transition-state theory on optB88-vdW//r2SCAN+rVV10 predicts that B2H6 adsorbed on Si(110), with one H on each top Si atom (1.25 nm² cell) (remark: not checked against measurements) has a log10 of the rate constant of molecular desorption in s⁻¹ (150 °C) of 12.4, a log10 of the rate constant of molecular desorption in s⁻¹ (250 °C) of 12.8, a log10 of the rate constant of molecular desorption in s⁻¹ (350 °C) of 13.0 and a log10 of the rate constant of molecular desorption in s⁻¹ (450 °C) of 13.1. RPBE//rev-vdW-DF2 predicts that AlCl3 adsorbed on W(110) (remark: the same calculation in rev-vdW-DF2 missed its lab check; some starts fell apart, so it may be short-lived) has an adsorption energy (negative if bound) of -1.43 eV and a formation energy (against Al(s), HCl(g) and H2(g)) of -4.31 eV. r2SCAN predicts that an O atom (neighbours Ga at 1.86 Å (which has 3 O), Ga at 1.86 Å (4 O), In at 2.33 Å (5 O), Zn at 2.45 Å (5 O); 2.56 Å from the defect) at an O vacancy (charge +1; the missing O was bonded to 2 In and 1 Ga; nearest metals In at 1.7 Å, Ga at 1.9 Å, In at 2.3 Å, Ga at 3.7 Å and Ga at 3.7 Å) in InGaZnO₄ in the amorphous state (remark: not checked against measurements; a learned potential made the glass; this form is never the stable one in HSE06) has an isotropic ¹⁷O hyperfine coupling of -55.6 MHz, a principal ¹⁷O hyperfine value (smallest in size) of -46.3 MHz, a principal ¹⁷O hyperfine value (middle in size) of -46.5 MHz and a principal ¹⁷O hyperfine value (largest in size) of -73.8 MHz. harmonic transition-state theory on rev-vdW-DF2 predicts that *SiHOH → *SiOH + *H over Mo(111) (remark: this method missed its lab check on barriers) has a log10 of the forward rate constant in s⁻¹ (200 °C) of 12.0, a log10 of the forward rate constant in s⁻¹ (300 °C) of 12.2, a log10 of the forward rate constant in s⁻¹ (400 °C) of 12.3 and a log10 of the backward rate constant in s⁻¹ (300 °C, per site at unit coverages) of 9.5. rev-vdW-DF2//r2SCAN+rVV10 predicts that the ligand transfer F* + Al(CH3)3 → CH3* + AlF(CH3)2, which hands CH3 to a top Al atom (originally bonded to 3 O and 3 F) on fluorinated α-Al2O3(0001), with 15.3 F per nm² (1.37 nm² cell) (remark: not checked against measurements) has an adsorption energy before reaction (negative if bound) of -0.34 eV and a reaction energy (from the separated reactants to the separated products, in the surface's lowest form found) of 0.76 eV. r2SCAN with HSE06 band edges + a polaron self-interaction correction gives Sb_Se in ordered ZnSe₀.₂₅S₀.₇₅ (P4̄3m) (an ordered alloy, in the growth that favours it most, with chemical potentials relative to the elements of -0.15 eV for Sb and -1.7 eV for Se) (remark: not checked against measurements) a formation energy with Fermi level at valence band top (charge 0) of 1.56 eV. r2SCAN (VASP) gives Pb solute atom at an Ge lattice site, coherent TB on (111), in Ge (Fd3̄m) (charge 0) a Bader charge of Pb (on the site nearest the fault plane) of 0.1 e, a shortest Pb-Ge distance (on the site nearest the fault plane) of 2.643 Å, a displacement of Pb off its site (on the site nearest the fault plane) of 0.01 Å, a Bader charge of Pb (far from the fault) of 0.1 e, a shortest Pb-Ge distance (far from the fault) of 2.640 Å and a displacement of Pb off its site (far from the fault) of 0.00 Å. harmonic transition-state theory on RPBE//rev-vdW-DF2 predicts that Al(CH₃CH(CH₃)O)* decomposition to Al* and CH₃CH(CH₃)O* on aluminum-terminated Al₃Ti(110) has a log10 of the forward rate constant in s⁻¹ (200 °C) of 4.1, a log10 of the forward rate constant in s⁻¹ (300 °C) of 5.5, a log10 of the forward rate constant in s⁻¹ (400 °C) of 6.4 and a log10 of the backward rate constant in s⁻¹ (300 °C, per site at unit coverages) of 6.9. rev-vdW-DF2 gives SiHF₂(ads) on CoSi₂(110) with Co/Si termination a net Bader charge on the adsorbate of -0.11 e, a work function change on adsorption (one adsorbate per 1.21 nm²) of 0.23 eV and a highest harmonic wavenumber of the adsorbate of 1634 cm-1. optB88-vdW//r2SCAN+rVV10 gives the reaction O-H* + Ru(EtCp)2 → O-Ru(EtCp)* + EtCpH (Ru(EtCp)2 = bis(ethylcyclopentadienyl)ruthenium) at a full inhibitor layer of 3-hexyne (bound by hexyne + H* → C6H11*; 3.0 per nm²) on hydroxylated m-ZrO₂(1̄11) slab carrying 4.5 bridging OH per nm² (1.33 nm² cell) (remark: not checked against measurements; from a constrained structure, not a true saddle) a transition-state energy (relative to the separated reactants) of 4.61 eV, an activation barrier (from the adsorbed state) of 5.52 eV and a shift of the transition-state energy by the inhibitor (inhibited less uninhibited surface, each at its best site) of 4.08 eV. DD-PBE0 + transition-state theory with r2SCAN prefactors gives an O vacancy in amorphous In-Ga-Zn oxide (In:Ga:Zn = 2:1:1) (171-atom sample no. 4) (remark: a learned potential made the glass; not checked against measurements; the highest saddle's energy is only estimated; corrected for the glass's own relaxation) an activation energy of the defect's diffusivity (charge +2, 100 to 400 °C) of 1.07 eV and a log10 of the diffusivity's Arrhenius prefactor in cm²/s (charge +2, 100 to 400 °C) of -1.9. CCSD(T)//PBE0-D3(BJ) predicts that the gas-phase reaction Zn(NEt2)2 + NH3 → Zn(NH2)(NEt2) + HNEt2 (remark: not checked against measurements) has a reaction enthalpy at 298 K of 10.6 kJ/mol. harmonic transition-state theory on rev-vdW-DF2 gives *CF₃ → *CF₂ + *F over Rh(111) (remark: this method missed its lab check on barriers) a log10 of the forward rate constant in s⁻¹ (200 °C) of 9.2, a log10 of the forward rate constant in s⁻¹ (300 °C) of 9.8, a log10 of the forward rate constant in s⁻¹ (400 °C) of 10.3 and a log10 of the backward rate constant in s⁻¹ (300 °C, per site at unit coverages) of 8.6. r2SCAN + transition-state theory with a kT/h prefactor gives silicon dangling bond with two N neighbors and one O neighbor, near the interface between Si(001) and Si₂N₂O (3.5 Å into the amorphous Si2N2O from interface 1, total charge 0, reaction: Si• + H2O → Si-OH + H) (remark: one path at one site in one model; the released atom ends up bonded, not free; not checked against measurements) a log10 of the zero-point-corrected forward rate per second (at 125 °C) of 1.0, a log10 of the zero-point-corrected forward rate per second (at 400 °C) of 6.1, a log10 of the zero-point-corrected reverse rate per second (at 125 °C) of -3.0 and a log10 of the zero-point-corrected reverse rate per second (at 400 °C) of 3.7. ωB97M-V//ωB97X-D3(BJ) gives the gas-phase DEA channel C₂F₅Br + e⁻ → CF₂BrCF₂⁻ (as loosely bound fragments) + F (parent molecule: bromopentafluoroethane) (remark: not checked against measurements) a thermochemical threshold energy at 0 K of 2.46 eV. r2SCAN gives an O vacancy with added H near the interface of orthorhombic Hf0.5Zr0.5O2(100) on amorphous SiO2 (0.3 Å into the orthorhombic Hf0.5Zr0.5O2 from interface 1) (remark: one site in one model; the passivant doesn't stay bonded at the defect; includes a wider rearrangement of the stack; its depth differs with its charge; not checked against measurements) a binding energy (positive if bound) relative to a free H atom (Fermi level at the VBM of orthorhombic Hf0.5Zr0.5O2) of 5.24 eV and a binding energy (positive if bound) relative to a free H atom (Fermi level at mid-gap of orthorhombic Hf0.5Zr0.5O2) of 3.01 eV.